{"compound": "Zn2Sn2As3Sb", "space_group": "C2", "system": "-2.4% biaxial strain in the (001) plane, other dimensions held", "method": "PBEsol", "lowest zone-center optical phonon frequency (negative if imaginary) [cm⁻¹]": 46.15}
{"compound": "Sr-Zr-Pd compound SrZrPd2", "space_group": "P4/mmm", "method": "MS0", "ΔEf [eV per atom]": -0.6}
{"compound": "Hf3MoN4 (hafnium molybdenum nitride)", "space_group": "Pmm2", "method": "HSE03+SOC", "calculated band gap [eV]": 0.0}
{"compound": "Zn2SnO4", "space_group": "Cmmm", "method": "CAM-B3LYP", "calculated band gap [eV]": 5.6}